Computed values

bare (-111) surface of monoclinic HfO2, surface O atom (bonded to 2 Hf, and to Si of the adsorbate; 0.1 Å above the adsorbate-free surface's top heavy atom) beside the adsorbed product of the step SiMe3(NMe2) → SiMe3* + NMe2*, coverage = 0.76/nm2
functional: r2SCAN+rVV10
remark: the product may have lower forms
length of the shortest oxygen–hafnium bond: 2.17 Å
largest bonded O–Hf distance: 2.20 Å
oxygen–silicon bond distance to the adsorbate: 1.66 Å